crystal	space group	system	theory	result
NiPdH	P4/mmm	double counting: fixed, kelvin: 600	PBEsol+DMFT at 600 K with a fixed double counting, paramagnetic	paramagnetic DMFT band gap 0.0 eV; m*/m_band (DMFT) 3.6; DMFT electronic specific heat coefficient per formula unit 22.2 mJ/(mol K²); largest PM-state long-lived site magnetic moment along one axis calculated with DMFT 0.6 μ_B; maximum root-mean-square z component of the instantaneous local moment in DMFT 1.03 μ_B
YFe4Pd2 intermetallic	P42/mnm, No. 136	double counting: fixed, kelvin: 600	PBEsol+DMFT at 600 K with a fixed double counting, paramagnetic	paramagnetic DMFT band gap 0.0 eV; largest PM-state long-lived site magnetic moment along one axis calculated with DMFT 2.4 μ_B; maximum root-mean-square z component of the instantaneous local moment in DMFT 2.68 μ_B